double perovskite Sr2TiMoO6 in No. 225, (111) surface
functional: r2SCAN
γ_surf: 1.60 J/m2

Nb2CN in No. 166, (10-14) surface
functional: r2SCAN
γ_surf: 1.58 J/m2

PbSiF6 in P42/mcm, (102) surface
functional: r²SCAN+rVV10
γ_surf: 0.41 J/m2

Cu2PaTe3 in No. 63, (150) surface
functional: r²SCAN+rVV10
γ_surf: 0.67 J/m2

K2PrSbS4 in No. 13, (100) surface
functional: r²SCAN+rVV10
γ_surf: 0.34 J/m2

CdAlGe3Si3AsS in No. 160, (01-15) surface
functional: r2SCAN
remark: may be polar
γ_surf: 1.10 J/m2

CuAlGeSiAs4 in No. 82, (121) surface
functional: r2SCAN
γ_surf: 0.83 J/m2

PdF2-type NiF2 in No. 205, (111) surface
functional: r2SCAN
γ_surf: 0.74 J/m2

RbBa3O2 in No. 63, (130) surface
functional: r2SCAN
γ_surf: 0.12 J/m2

TaReB in No. 46, (031) surface
functional: r2SCAN
γ_surf: 3.23 J/m2

TiO2 in No. 150, (03-32) surface
functional: r2SCAN
γ_surf: 1.07 J/m2
experiment: TiO2 (rutile, P42/mnm): mean surface energy 2.2 J/m² (anhydrous surface)

ScIn3Ti2Se10 in C2/m, (151) surface
functional: r²SCAN+rVV10
γ_surf: 0.47 J/m2

CaLaIn6 in No. 225, (211) surface
functional: r2SCAN
γ_surf: 0.60 J/m2

Pt4SnS6 in No. 166, (0001) surface
functional: r²SCAN+rVV10
γ_surf: 0.33 J/m2

KAu5 in P6/mmm, (30-31) surface
functional: r2SCAN
γ_surf: 0.76 J/m2

Ge3P4 in I-42m, (110) surface
functional: r2SCAN
γ_surf: 0.69 J/m2